1. aqueous cleavage of the In-O bond of In(OH)2(H2O)-OSn(OH)3 (a cluster model of an oxide of In, Ga, Zn or Sn, such as IGZO or ITO) by oxalic acid, 1 M etchant, 3 more waters treated explicitly, bond from the metal to the incoming group forms first: ωB97M-V/C-PCM//B3LYP-D4 (remark: this method missed its lab check; includes the metal's uptake of water; the metal may hold too few waters; forms with a further bridge, which can be much lower, were left out) Gibbs energy of the reactant complex relative to the separated reactants (25 °C) 12.8 kJ/mol, Gibbs energy of the first transition state relative to the separated reactants (In-O forms, 25 °C) 53.9 kJ/mol, Gibbs energy of the first intermediate relative to the separated reactants (with the bond whole and a new group other than water on the metal, 25 °C) -45.9 kJ/mol, Gibbs energy of the second intermediate relative to the separated reactants (with the bond whole and a new group other than water on the metal, 25 °C) -75.9 kJ/mol, Gibbs energy of the third transition state relative to the separated reactants (In-O breaks, 25 °C) -35.0 kJ/mol, Gibbs energy of the product complex relative to the separated reactants (25 °C) -35.4 kJ/mol
2. aqueous cleavage of the Si-H bond of Si(OSiH3)(SiH3)(OH)-H (a cluster model of silicon with oxygen) by HF2⁻, 3 additional explicit water molecules, 1 M etchant, associative mechanism: PBE0-D3(BJ)/SMD//B3LYP-D4 (remark: this method missed its lab check) Gibbs energy of the reactant complex relative to the separated reactants (25 °C) 17.3 kJ/mol, Gibbs energy of the first transition state relative to the separated reactants (Si-F forms, 25 °C) 48.7 kJ/mol, Gibbs energy of the intermediate relative to the separated reactants (adduct, 25 °C) 30.2 kJ/mol, Gibbs energy of the second transition state relative to the separated reactants (Si-H breaks and H transfer, 25 °C) 41.6 kJ/mol, Gibbs energy of the product complex relative to the separated reactants (25 °C) -72.9 kJ/mol